Task: estimate the DFT-HSE06 result for tetragonal CsCo₂O₄ (#82).
Answer: calculated band-gap energy 2.49 eV

Task: estimate the DFT-r2SCAN result for RhIrPt (I4mm).
Answer: calculated band-gap energy 0.00 eV